Simulation summary

(NO2)BrF6 in Cm; PBE+D3; ρ_calc: 2.49 g/cc
half-Heusler LiMgP; r2SCAN; ρ_calc: 1.91 g/cc; E_hull (compound itself excluded from the hull): 371 meV per atom
Ca2Cu in I4/mmm; r2SCAN; ρ_calc: 2.80 g/cc; E_hull (compound itself excluded from the hull): 78 meV per atom; atomisation energy per atom: 2.69 eV per atom; electronic density of states at the Fermi level N(E_F): 0.82 per eV per atom
Br3MgRb in P4/mbm; r2SCAN+rVV10; ρ_calc: 3.94 g/cc; E_hull (compound itself excluded from the hull): 18 meV per atom; atomisation energy per atom: 3.25 eV per atom
AlAuTi in P63/mmc; r2SCAN; ρ_calc: 9.20 g/cc; E_hull (compound itself excluded from the hull): -39 meV per atom; atomisation energy per atom: 4.44 eV per atom; electronic density of states at the Fermi level N(E_F): 0.56 per eV per atom
CsBaF3 in R-3; r2SCAN; ρ_calc: 4.14 g/cc; atomisation energy per atom: 4.65 eV per atom
ClCuHgS in P2/m; r2SCAN+D4; ρ_calc: 6.26 g/cc [lab value: ClCuHgS (orthorhombic): density = 6.16 g/cm³ (298 K, experimental density)]
BaHISe in Pnma; r2SCAN+rVV10; ρ_calc: 4.88 g/cc; E_hull (compound itself excluded from the hull): 7 meV per atom; atomisation energy per atom: 3.58 eV per atom
Al4Sr in I4/mmm; r2SCAN; ρ_calc: 2.92 g/cc; E_hull (compound itself excluded from the hull): -68 meV per atom; atomisation energy per atom: 3.49 eV per atom; electronic density of states at the Fermi level N(E_F): 0.25 per eV per atom [lab value: density = 2.948 g/cm³ (X-ray density)]
Ge2(OH)Br·H2O in Cm; r2SCAN+rVV10; ρ_calc: 3.43 g/cc; E_hull (compound itself excluded from the hull): 92 meV per atom; atomisation energy per atom: 3.59 eV per atom
HgLi9 in R-3m; r2SCAN; ρ_calc: 2.28 g/cc; E_hull (compound itself excluded from the hull): 8 meV per atom; atomisation energy per atom: 1.58 eV per atom; electronic density of states at the Fermi level N(E_F): 0.42 per eV per atom
Br3Sb4 in P-3; r2SCAN+D4; ρ_calc: 4.74 g/cc; E_hull (compound itself excluded from the hull): 42 meV per atom